DFT results

Compound & Space group & System & Theory & Remark & Result \\
\hline
Zn$_2$CdMgO$_4$ & #156 & - & DFT (PBEsol) & - & CBM effective mass 0.15 mₑ \\
Co$_2$RhRu(110) surface & #123 & film thickness 7.4 Å & DFT (PBE) & - & net magnetic moment μ 0.80 μ_B/atom \\
BaSrSbVO6 & Pm & - & r2SCAN meta-GGA & doubtful: it includes the strain energy of another functional's geometry & E$_f$ -2.48 eV atom⁻¹ \\
Sb$_3$AsTa$_4$O$_{16}$ & #3 & - & MACE-MPA-0 (machine-learned potential) & - & highest zone-center phonon frequency of the computed cell 898.8 cm⁻¹ \\
InSc$_3$N$_4$ & #166 & - & DFT (PBEsol) & - & average volume per atom 11.5 Å³/atom \\
Hg$_{2}$K$_{3}$Sb$_{3}$Zn & R32 & - & HSE06 hybrid DFT & - & theoretical band gap 0.00 eV \\
Zn$_3$CdO$_4$(010) surface & #8 & film thickness 5.0 Å & DFT (PBE) & - & ionization potential 5.83 eV \\
Zn$_2$Mg$_3$O$_5$(100) surface & #12 & film thickness 17.1 Å & DFT-LDA & - & surface energy σ 2.89 J/m² \\
AlInScN$_3$ & #156 & - & PET-OMAD-S (machine-learned potential) & - & softest optical mode frequency at q = 0 (negative if unstable) 132.8 cm⁻¹ \\
VZr$_2$N$_3$ & #164 & - & DFT (PBE) & doubtful & near-Fermi-level density of states (DOS, window half-width ≈ 0.4 eV) 0.531 states/eV per atom \\
Zr2N & P42/mnm & (100) surface, 13.4 Å film & SevenNet-0 (machine-learned potential) & - & surface energy σ 1.70 J/m² \\
ZrSi$_4$GeN$_8$ & #82 & neutral nitrogen monovacancy (next to 2 Si), 28-atom supercell, elemental reference states & DFT (PBEsol) & doubtful: it includes the strain energy of another functional's geometry & E$_{form}$ 3.17 eV \\